Computed values

tetragonal Cu$_{2}$AlInTe$_{4}$ in I$\bar{4}$ by r²SCAN → CBM effective mass 0.11 m₀
orthorhombic ZrTiMo$_{2}$Si$_{4}$ in Pmm2 by PET-OMat-S (machine-learned potential) → average volume per atom 16 A^3/atom